Computed values

Formula, Symmetry, Case, Theory, Remark, Result
beta-Ga₂O₃, "C2/m, No. 12", "Rh substituting for Ga, charge-state-specific ground-state geometry", hybrid DFT (HSE06), the supercell may bias an open shell's anisotropy; not checked against measurements, "slope of the formation energy with tensile biaxial strain in the (001) plane (charge +1, Fermi level at the valence band top) -18 meV/%; slope of the formation energy with tensile strain under uniaxial stress along [100] (charge +1, Fermi level at the valence band top) 10 meV/%"
polar orthorhombic HfO₂, "Pca2₁, No. 29", "Ta substituting for Hf, charge-state-specific ground-state geometry", DFT (r2SCAN), the supercell may bias an open shell's anisotropy; not checked against measurements, slope of the formation energy with tensile biaxial strain in the (001) plane (charge 0) 36 meV/%; slope of the formation energy with tensile strain under uniaxial stress along [100] (charge 0) 8 meV/%